Computed values

| crystal | case | theory | remark | result |
|---|---|---|---|---|
| 4-atom Ta cluster on clean Si(100), p(2×2) asymmetric-dimer reconstruction | lowest-lying isomer found, unreacted with the support | rev-vdW-DF2 | the same calculation in r2SCAN+rVV10 missed its lab check; may include a change of the surface itself; an atom lies within the surface; the flat form isn't level | E_b = [n E_adatom/slab − E_cluster/slab − (n − 1) E_slab]/n 0.55 eV |
| Pd_5 on TiN(111) whose next N layer is fully replaced by NH | lowest-lying isomer found, unreacted with the support | RPBE | the same calculation in r2SCAN+rVV10 missed its lab check; a lower flat form between the capping groups may have been missed; a cluster changed between flat and heaped in this method; an idealized termination | E_b = [n E_adatom/slab − E_cluster/slab − (n − 1) E_slab]/n 1.07 eV; ΔE for detaching one adatom to infinite separation on the surface 1.25 eV; cohesive energy per atom of the adsorbed cluster, including its bonding to the surface, vs. free atoms (positive = bound) 1.60 eV; reaction energy for dissociation into adsorbed fragments of 3 and 2 atoms 2.23 eV |
| 2-atom cluster of tantalum on an α-cristobalite SiO2(101) slab terminated with 4.9 single silanols nm⁻² | lowest-lying isomer found, unreacted with the support | HSE06+D3(BJ)//r²SCAN+rVV10 | the same calculation in r2SCAN+rVV10 missed its lab check; may include a change of the surface itself; rests on an intact structure that is metastable against reacting with the surface | E_b = [n E_adatom/slab − E_cluster/slab − (n − 1) E_slab]/n 1.79 eV; ΔE for detaching one adatom to infinite separation on the surface 3.59 eV; cohesive energy per atom of the adsorbed cluster, including its bonding to the surface, vs. free atoms (positive = bound) 2.94 eV |
| a 4-atom Ir cluster on a free monolayer of MoS2, with one top S in 16 missing | lowest form found, unreacted with the surface | r²SCAN+rVV10 | this method missed its lab check; each separated part has a vacancy of its own | E_b = [n E_adatom/slab − E_cluster/slab − (n − 1) E_slab]/n 0.02 eV; ΔE for detaching one adatom to infinite separation on the surface 0.44 eV; reaction energy for dissociation into adsorbed fragments of 2 and 2 atoms 1.73 eV |
| 6-atom Cu cluster on hydroxylated monoclinic HfO2(-111), with 2.3 terminal OH and 2.3 bridging OH per nm² | lowest-lying isomer found, unreacted with the support | rev-vdW-DF2 | the same calculation in r2SCAN+rVV10 missed its lab check | E_b = [n E_adatom/slab − E_cluster/slab − (n − 1) E_slab]/n 1.27 eV; ΔE for detaching one adatom to infinite separation on the surface 1.54 eV; E_form per atom (vs. bulk metal) 1.26 eV; cohesive energy per atom of the adsorbed cluster, including its bonding to the surface, vs. free atoms (positive = bound) 2.33 eV; reaction energy for dissociation into adsorbed fragments of 4 and 2 atoms 0.25 eV; reaction energy for dissociation into adsorbed fragments of 3 and 3 atoms 1.62 eV |
| a 5-atom Bi cluster on bare cubic TaN(100), distorted | lowest form found, unreacted with the surface | r²SCAN+rVV10 | this method missed its lab check; a larger cell may hold a lower, longer shape; the slab's magnetism may be an artefact; a soft, vacancy-free slab, unlike the real crystal | E_b = [n E_adatom/slab − E_cluster/slab − (n − 1) E_slab]/n 0.34 eV; ΔE for detaching one adatom to infinite separation on the surface 0.12 eV; cohesive energy per atom of the adsorbed cluster, including its bonding to the surface, vs. free atoms (positive = bound) 3.03 eV; reaction energy for dissociation into adsorbed fragments of 3 and 2 atoms 0.03 eV |
| Ir cluster with 2 atoms on Ti(0001) | lowest-lying isomer found, unreacted with the support | r²SCAN+rVV10 | this method missed its lab check; the slab's magnetism may be an artefact | E_b = [n E_adatom/slab − E_cluster/slab − (n − 1) E_slab]/n 0.07 eV; ΔE for detaching one adatom to infinite separation on the surface 0.14 eV; E_form per atom (vs. bulk metal) -0.53 eV; cohesive energy per atom of the adsorbed cluster, including its bonding to the surface, vs. free atoms (positive = bound) 8.11 eV |
| Ni cluster with 4 atoms on Ru(0001) | lowest-lying isomer found, unreacted with the support | r²SCAN+rVV10 | this method missed its lab check; the program warned about an electronic state | E_b = [n E_adatom/slab − E_cluster/slab − (n − 1) E_slab]/n 0.29 eV; ΔE for detaching one adatom to infinite separation on the surface 0.39 eV; E_form per atom (vs. bulk metal) 0.51 eV; cohesive energy per atom of the adsorbed cluster, including its bonding to the surface, vs. free atoms (positive = bound) 4.33 eV; reaction energy for dissociation into adsorbed fragments of 2 and 2 atoms 0.70 eV |